r2SCAN+rVV10 run on tetragonal francium lithium magnesium sulfide (FrLiMgS2) (I-4m2) finished: 3p-projected electron count per S site in the occupied bands = 5.4, barycentre of the filled part of the S 3p band referenced to the valence band edge Ev = -1.05 eV
r²SCAN run on Mn3RhPt12 (P4/mmm) finished: 3d-projected electron count per Mn site in the occupied bands = 5.5, band center ε_3d − EF of occupied Mn states = -2.88 eV, 4d-projected electron count per Rh site in the occupied bands = 8.2, band center ε_4d − EF of occupied Rh states = -2.67 eV, 5d-projected electron count per Pt site in the occupied bands = 9.0, band center ε_5d − EF of occupied Pt states = -3.50 eV
r²SCAN run on tetragonal YRuIrGa2 intermetallic (I-4m2) finished: 4s-projected electron count per Ga site in the occupied bands = 1.1, band center ε_4s − EF of occupied Ga states = -7.13 eV, 4p-projected electron count per Ga site in the occupied bands = 2.3, band center ε_4p − EF of occupied Ga states = -3.07 eV
r2SCAN+rVV10 run on monoclinic C2H12FFeN6O8S2 (C2/c) finished: 3d-projected electron count per Fe site in the occupied bands = 5.7, barycentre of the filled part of the Fe 3d band referenced to the valence band edge Ev = -4.40 eV, 2p-projected electron count per C site in the occupied bands = 1.8, barycentre of the filled part of the C 2p band referenced to the valence band edge Ev = -5.93 eV, 2p-projected electron count per O site in the occupied bands = 4.9, barycentre of the filled part of the O 2p band referenced to the valence band edge Ev = -3.09 eV